| crystal | symmetry | functional | result |
|---|---|---|---|
| Zr4InGeN2 | P-6m2 | DFT-r2SCAN | NN Zr–N separation 2.27 Å; NN Zr–Ge separation 2.85 Å; NN Zr–In separation 3.12 Å |
| Sr2BiF8 | Immm | DFT-r2SCAN | NN Bi–F separation 2.16 Å; NN Sr–F separation 2.49 Å |
| Sc6Cu5Ge | Immm | DFT-r2SCAN | NN Sc–Cu separation 2.74 Å; NN Sc–Ge separation 2.83 Å |
| KTl2NpF8 | I-4m2 | r2SCAN+U | NN Np–F separation 2.20 Å; NN K–F separation 2.74 Å; NN Tl–F separation 2.77 Å |
| K2CdZr(C2O4)4·8H2O | I-4 | r2SCAN+rVV10 | NN H–O separation 0.97 Å; NN C–O separation 1.23 Å; NN Zr–O separation 2.18 Å; NN Cd–O separation 2.34 Å; NN K–O separation 2.68 Å |
| PtZnSb | F-43m | DFT-r2SCAN | NN Pt–Sb separation 2.68 Å; NN Pt–Zn separation 2.68 Å |
| YHgTc2O8 | P-3m1 | r2SCAN+rVV10 | NN Tc–O separation 1.69 Å; NN Y–O separation 2.24 Å; NN Hg–O separation 3.09 Å |
| TiMoB4 | Immm | DFT-r2SCAN | shortest B–B distance 1.75 Å; NN Mo–B separation 2.37 Å; NN Ti–B separation 2.37 Å |
| Ni2RuZnC | P4/mmm | DFT-r2SCAN | NN Ni–C separation 1.88 Å; NN Ru–C separation 1.98 Å; NN Ru–Zn separation 2.66 Å |
| C9H11N3S2 | P-1 | r2SCAN+rVV10 | NN H–N separation 1.03 Å; NN C–H separation 1.08 Å; NN C–N separation 1.29 Å; NN C–S separation 1.66 Å |
| Nb3NiAl3Ge2 | P-62m | DFT-r2SCAN | NN Ni–Al separation 2.41 Å; NN Al–Ge separation 2.57 Å; NN Nb–Ni separation 2.66 Å |
| MgMnV4O12 | C2 | r2SCAN+U | NN V–O separation 1.59 Å; NN Mg–O separation 2.01 Å; NN Mn–O separation 2.10 Å |
| SrCmVO4 | Aem2 | r2SCAN+U | NN V–O separation 1.94 Å; nearest-neighbour distance d(Cm–O) 2.28 Å; NN Sr–O separation 2.38 Å |
| Rb2PdAuO4 | Amm2 | DFT-r2SCAN | NN Pd–O separation 1.98 Å; NN Au–O separation 1.99 Å; NN Rb–O separation 2.82 Å |
| Ba3GaAs | C2/m | r2SCAN+rVV10 | shortest Ga–Ga distance 2.76 Å; NN Ba–Ga separation 3.27 Å; NN Ba–As separation 3.28 Å |
| Ag3Zn2 | C2/c | DFT-r2SCAN | shortest Zn–Zn distance 2.72 Å; NN Ag–Zn separation 2.73 Å |